{"formula": "Ba2PtAmO6", "sg": "C2/m", "xc": "DFT (r2SCAN)", "theoretical smallest valence-to-conduction band separation at the same k-point [eV]": 0.64, "bandgap calculated with spin–orbit coupling (SOC) [eV]": 0.62}
{"formula": "LiTlUSe₃", "sg": "Cmcm", "xc": "hybrid DFT (HSE06)", "theoretical smallest valence-to-conduction band separation at the same k-point [eV]": 2.17}
{"formula": "Li2NbOF5", "sg": "C2", "xc": "hybrid DFT (HSE06)", "theoretical smallest valence-to-conduction band separation at the same k-point [eV]": 6.57, "bandgap calculated with spin–orbit coupling (SOC) [eV]": 6.56}
{"formula": "K₂BaBr₆", "sg": "P1̄", "xc": "r²SCAN+rVV10", "theoretical smallest valence-to-conduction band separation at the same k-point [eV]": 2.43}
{"formula": "KFeB₄O₆F₃", "sg": "P2₁/c", "xc": "hybrid DFT (HSE06)", "theoretical smallest valence-to-conduction band separation at the same k-point [eV]": 4.27}
{"formula": "Tl₃PdF₆", "sg": "I4/m", "xc": "hybrid DFT (HSE06)", "theoretical smallest valence-to-conduction band separation at the same k-point [eV]": 2.07}
{"formula": "ZnNiTcO₄", "sg": "P1", "xc": "hybrid DFT (HSE06)", "theoretical smallest valence-to-conduction band separation at the same k-point [eV]": 2.83}
{"formula": "SrGa₂GeO₆", "sg": "C2/c", "xc": "DFT (r2SCAN)", "theoretical smallest valence-to-conduction band separation at the same k-point [eV]": 3.26}
{"formula": "Li₂CeBr₆", "sg": "P3̄1c", "xc": "hybrid DFT (HSE06)", "theoretical smallest valence-to-conduction band separation at the same k-point [eV]": 2.64, "bandgap calculated with spin–orbit coupling (SOC) [eV]": 2.41, "theoretical Eg^dir (with SOC) [eV]": 2.41}
{"formula": "Ba₃As₂P₄O₁₆", "sg": "C2/c", "xc": "hybrid DFT (HSE06)", "theoretical smallest valence-to-conduction band separation at the same k-point [eV]": 6.17, "bandgap calculated with spin–orbit coupling (SOC) [eV]": 6.16}
{"formula": "Cs₂CaFeI₆", "sg": "C2/m", "xc": "hybrid DFT (HSE06)", "theoretical smallest valence-to-conduction band separation at the same k-point [eV]": 3.31, "bandgap calculated with spin–orbit coupling (SOC) [eV]": 3.12}
{"formula": "ZnVO(AsO4)", "sg": "Pnma", "xc": "hybrid DFT (HSE06)", "theoretical smallest valence-to-conduction band separation at the same k-point [eV]": 3.36}
{"formula": "Ba₂BiUSe₆", "sg": "P2₁/c", "xc": "r²SCAN+rVV10", "theoretical smallest valence-to-conduction band separation at the same k-point [eV]": 0.97, "bandgap calculated with spin–orbit coupling (SOC) [eV]": 0.77}
{"formula": "GeClF3", "sg": "P21", "xc": "hybrid DFT (HSE06)", "theoretical smallest valence-to-conduction band separation at the same k-point [eV]": 6.30, "bandgap calculated with spin–orbit coupling (SOC) [eV]": 6.25}
{"formula": "TlNp2F8", "sg": "C2/m", "xc": "hybrid DFT (HSE06)", "theoretical smallest valence-to-conduction band separation at the same k-point [eV]": 0.35}
{"formula": "CsCuGeF₆", "sg": "C2", "xc": "hybrid DFT (HSE06)", "theoretical smallest valence-to-conduction band separation at the same k-point [eV]": 3.74, "bandgap calculated with spin–orbit coupling (SOC) [eV]": 3.62}
{"formula": "CrTiIrO₆", "sg": "P4₂nm", "xc": "hybrid DFT (HSE06)", "theoretical smallest valence-to-conduction band separation at the same k-point [eV]": 0.97}
{"formula": "Sc₃O₃(AsO₄)", "sg": "R3m", "xc": "DFT (r2SCAN)", "theoretical smallest valence-to-conduction band separation at the same k-point [eV]": 5.12}
{"formula": "Fe2Si2O7", "sg": "P21/c", "xc": "hybrid DFT (HSE06)", "theoretical smallest valence-to-conduction band separation at the same k-point [eV]": 4.23}
{"formula": "Mn₃Sc₃Se₈", "sg": "R3̄m", "xc": "hybrid DFT (HSE06)", "theoretical smallest valence-to-conduction band separation at the same k-point [eV]": 0.76}
{"formula": "MgCrP2O7", "sg": "P-1", "xc": "r²SCAN+U", "theoretical smallest valence-to-conduction band separation at the same k-point [eV]": 2.48}
{"formula": "BaPu(AsO₄)₂", "sg": "C2/m", "xc": "hybrid DFT (HSE06)", "theoretical smallest valence-to-conduction band separation at the same k-point [eV]": 3.36}
{"formula": "RbLiPr₂S₄", "sg": "Cmcm", "xc": "hybrid DFT (HSE06)", "remark": "4f levels left out", "theoretical smallest valence-to-conduction band separation at the same k-point [eV]": 2.65}
{"formula": "TmScO₂Se", "sg": "P2₁/m", "xc": "hybrid DFT (HSE06)", "remark": "4f levels left out", "theoretical smallest valence-to-conduction band separation at the same k-point [eV]": 3.76}